First-principles data

| crystal | space group | case | functional | r²SCAN-based G₀W₀ offset of the lowest unoccupied d level above the conduction band edge [eV] |
|---|---|---|---|---|
| YCrTeO6 | P-31c, #163 | start: r²SCAN | spin-polarised G0W0 from r2SCAN | 0.32 |
| LiNi3AlO5 | C2/m, #12 | start: r²SCAN | spin-polarised G0W0 from r2SCAN | 0.00 |
| NiV2Te2O10 | P-1, #2 | start: r²SCAN | spin-polarised G0W0 from r2SCAN | 0.00 |
| CuAs2O6 | C2/m, #12 | - | spin-polarised G0W0 from r2SCAN | 0.00 |